Task: estimate the r²SCAN + dilute-defect thermodynamics result for Al2La (Fd-3m, no. 227) (off-stoichiometric, +0.2 at.% La) (remark: this method missed its lab check on diffusion in compounds; a lower path may exist).
Answer: Ea = E_f + Em for diffusion by the La interstitial mechanism at 300 °C, effective value 4.70 eV